Computed values

## tetragonal ordered PbS0.5Se0.5 (P4/nmm), V_S^{0}, 32-atom supercell, referenced to the pure elements
DFT-LDA results
remark: doubtful: it includes the strain energy of another functional's geometry
defect formation energy: 2.67 eV

## orthorhombic Al3N2As (Imm2), As_Al^{0} (4-fold site), 30-atom supercell, referenced to the pure elements
PBE+D3 results
remark: doubtful: it includes the strain energy of another functional's geometry
defect formation energy: 2.41 eV